First-principles data

According to hybrid DFT (HSE06), the (010) surface of Sr3Au4Al2 [C2/m] (9.1 Å film) (remark: doubtful: it includes the strain energy of another functional's geometry) has a surface energy of 0.81 J/m².